Computed values

## Li2ZnCoF6 [R3]
r2SCAN+U results
magnetic moment on the cobalt atom: 2.63 Bohr magnetons

## Sc7Zr2 [Cmcm, No. 63]
r²SCAN results
magnetic moment on the zirconium atom: 0.17 Bohr magnetons

## Co3RhAl4 [P4/mmm]
r²SCAN results
magnetic moment on the rhodium atom: -0.09 Bohr magnetons

## Ba3InP [C2/m, No. 12]
r2SCAN+rVV10 results
magnetic moment on the indium atom: 0.03 Bohr magnetons

## TiNiB3 [Cmcm, No. 63]
r²SCAN results
magnetic moment on the titanium atom: 0.04 Bohr magnetons
magnetic moment on the nickel atom: 0.23 Bohr magnetons

## V6Cr5Rh [Immm]
r²SCAN results
magnetic moment on the rhodium atom: 0.21 Bohr magnetons

## Sc4CSb2 [I4/mmm, No. 139]
r²SCAN results
magnetic moment on the carbon atom: -0.05 Bohr magnetons

## LaAm2N3 [C2/m, No. 12]
r²SCAN results
magnetic moment on the lanthanum atom: 0.08 Bohr magnetons

## K4InNp3S8 [R-3m]
r2SCAN+rVV10 results
magnetic moment on the indium atom: 0.05 Bohr magnetons
magnetic moment on the neptunium atom: 3.62 Bohr magnetons

## TiV2 [P63/mmc, No. 194]
r²SCAN results
magnetic moment on the titanium atom: 0.39 Bohr magnetons

## Fe2MnGe [P4/mmm, No. 123]
r²SCAN results
magnetic moment on the iron atom: 2.48 Bohr magnetons
magnetic moment on the manganese atom: 2.84 Bohr magnetons
magnetic moment on the germanium atom: -0.19 Bohr magnetons

## C26H22CuN8O12 [P-1, No. 2]
r2SCAN+rVV10 results
magnetic moment on the copper atom: 0.67 Bohr magnetons

## NiInF6 [P-1, No. 2]
r2SCAN+U results
magnetic moment on the nickel atom: 0.94 Bohr magnetons

## CsSrMnBr5 [C2/c, No. 15]
r2SCAN+U+rVV10 results
magnetic moment on the manganese atom: 4.44 Bohr magnetons

## Y2Hf4Al3N3 [C2/c, No. 15]
r²SCAN results
magnetic moment on the yttrium atom: 0.03 Bohr magnetons

## LiNpSeS [R3m, No. 160]
r²SCAN results
magnetic moment on the neptunium atom: 3.67 Bohr magnetons
magnetic moment on the selenium atom: -0.04 Bohr magnetons
magnetic moment on the sulfur atom: -0.03 Bohr magnetons

## EuZn2Ge2 [I4/mmm]
r²SCAN results
magnetic moment on the europium atom: 6.86 Bohr magnetons

## MnAlCl6 [C2, No. 5]
r2SCAN+U+rVV10 results
magnetic moment on the manganese atom: 3.78 Bohr magnetons

## FrEuF3 [Pm-3m]
r²SCAN results
magnetic moment on the europium atom: 6.72 Bohr magnetons

## SrCuNpSe4 [P21/m, No. 11]
r²SCAN results
magnetic moment on the copper atom: -0.07 Bohr magnetons
magnetic moment on the neptunium atom: 3.50 Bohr magnetons

## CoIrGe [Pnma, No. 62]
r²SCAN results
magnetic moment on the cobalt atom: 1.60 Bohr magnetons
magnetic moment on the iridium atom: 0.08 Bohr magnetons

## Ti2AgAl [P4/mmm]
r²SCAN results
magnetic moment on the titanium atom: 0.83 Bohr magnetons
magnetic moment on the silver atom: 0.05 Bohr magnetons

## Fe6CoPd12 [R-3, No. 148]
r²SCAN results
magnetic moment on the iron atom: 3.35 Bohr magnetons
magnetic moment on the cobalt atom: 2.25 Bohr magnetons

## MgHf3Co8 [P3m1, No. 156]
r²SCAN results
magnetic moment on the magnesium atom: -0.07 Bohr magnetons